DFT results

HSE12 gives the (110) surface plane of MgTiZn2 [Fm-3m] (11.1 Å film) a work function Φ of 4.36 eV. rVV10 gives a substitutional gallium impurity at the aluminum site (site 2 of 3) in ordered In0.25Al0.75Te [P6_3mc] (1 in 18) a theoretical widest band gap in the vicinity of the Fermi level of 0.579 eV and a theoretical energy separation between the highest filled and lowest empty states of 0.579 eV. r²SCAN gives the (100) surface plane of YCu2Ga2 [P4/nmm] (6.1 Å film) a surface energy γ of 1.47 J/m2. GGA-PBEsol predicts that a neutral scandium-on-tin antisite defect in Sc6Sn2O [P-3m1] (27-atom cell, from the pure elements) has a formation energy of 2.39 eV. optB88-vdW gives a substitutional hafnium impurity at the scandium site in Y5Sc4In4 [P-1] (1 in 8) a near-Fermi-level density of states (DOS, window half-width ≈ 0.4 eV) of 1.106 states/eV per atom. HSE predicts that a substitutional silicon impurity at the phosphorus site in In2GaPAs2 [P1] (1 in 6) has a theoretical widest band gap in the vicinity of the Fermi level of 0.802 eV and a theoretical energy separation between the highest filled and lowest empty states of 0.000 eV. r²SCAN+D3(BJ) predicts that In6Ga2TeSe5S2 [Cm] (remark: doubtful: it includes the strain energy of another functional's geometry) has an enthalpy of mixing ΔH_mix from the R3m end members In3GaSe3S and In3GaTe3S of 9.714 meV atom⁻¹. r²SCAN+SOC predicts that a neutral tin-site vacancy in TiNb2Sn [P4_2/mmc] (32-atom cell) (remark: doubtful: the average over energy may be far from the value at the Fermi level itself, and can even change the other way) has a near-Fermi-level density of states (DOS, window half-width ≈ 0.4 eV) of 1.208 states/eV per atom. MACE-MPA-0+D3(BJ) (machine-learned potential) gives the (11-20) surface plane of CdInSbS [R3m] (4.4 Å film) a surface energy γ of 0.44 J/m2. mBEEF gives Ca2Pd4PAs3 [P-4m2] a near-Fermi-level density of states (DOS, window half-width ≈ 0.4 eV) of 0.443 states/eV per atom. LDA gives Cs2TaI6 [Fm-3m] (remark: doubtful: it includes the strain energy of another functional's geometry) an E_f of -1.27 eV/atom. GGA-PBEsol predicts that Ti4CuGa5 [P4/m] has an E_f of -0.46 eV/atom. LDA gives the (100) surface plane of VNiGe [P2_1/m] (10.9 Å film) a theoretical bandgap energy of 0.00 eV. r²SCAN+D3(BJ)-ATM gives a substitutional iridium impurity at the zinc site (site 2 of 2) in alpha-Zn3V2O8 (1 in 6) a ΔE_sub of 3.77 eV. HSEsol gives a neutral nickel-on-iridium antisite defect (next to 10 Ir and 2 Ni) in Ir3Ni [Pmmm] (32-atom cell) a near-Fermi-level density of states (DOS, window half-width ≈ 0.4 eV) of 0.821 states/eV per atom. HSE gives a neutral Al-on-V antisite in V2Al3 [C2/m] (30-atom cell) a near-Fermi-level density of states (DOS, window half-width ≈ 0.4 eV) of 0.299 states/eV per atom. PBEsol+U gives MgZnPbMnO6 [R3] an atomic volume of 10.9 A^3/atom. HSE gives In substituting for Ge (site 2 of 3) in Ge3Sb2Se3Te3 [Cm] (1 in 9) a near-Fermi-level density of states (DOS, window half-width ≈ 0.4 eV) of 0.267 states/eV per atom. r²SCAN gives a substitutional selenium impurity at the phosphorus site in Al3N2P [I-4m2] (1 in 9) a ΔE_sub of 0.37 eV. HSE gives a substitutional chlorine impurity at the bromine site (2-fold site) in KBr3 [R-3m] (1 in 24) a ΔE_sub of 0.29 eV. r²SCAN gives the (11-20) surface plane of MgPb3S4 [R-3m] (6.1 Å film) an ionization potential of 4.78 eV. r²SCAN gives Ir2As2TeSe [P2_1] (remark: doubtful) an electron effective mass of 0.35 m₀. GGA-PBEsol predicts that Co2ZnSi [Fm-3m] has a Hill-averaged Poisson ratio of 0.344, a longitudinal wave speed cL in a polycrystal of 6.373 km s⁻¹, a vt (polycrystal) of 3.112 km s⁻¹ and a θD from the mean sound velocity of 472.1 K. HSE predicts that a neutral Te-on-In antisite (6-fold site) in a sheet of BiIn3Te6 (40-atom cell) has a theoretical widest band gap in the vicinity of the Fermi level of 0.368 eV and a theoretical energy separation between the highest filled and lowest empty states of 0.000 eV.